First-principles data

rev-vdW-DF2 gives AlH3(N(CH3)3) adsorbed on Al/Ni-terminated NiAl(110) precovered with 8.5 CO per nm² (surface cell area 0.94 nm²) a length of the longest Al-H bond within the adsorbed species of 1.73 Å.